Crystal & Method & Result \\
\hline
Cl–Si(O)(O)–S–Si–OH dimers at −1.2% strain & VASP (PBE, half hole) & O 1s shift -0.09 eV; Si 2p shift of the right atom 1.42 eV \\
silicon dimer functionalized with HS– (left) and –OCH$_{3}$ (right) at a strain of −1% & VASP (PBE, half hole) & O 1s shift -0.38 eV; Si 2p shift of the left atom 0.58 eV \\